The recoil ejection of H from the surface of clean Si(100)-p(2×2) buckled-dimer surface after addition of 1.7 H atoms per nm² (outermost H atom with 1 H-Si bond to the surface, recoil along the outward surface normal, 1.18 nm² cell, 0 K) was studied in r²SCAN molecular dynamics (remark: this method missed its lab check on differences between elements' cohesive energies), where its recoil ejection threshold equals 3.59 eV and its threshold recoil energy / frozen-atom removal energy equals 1.03.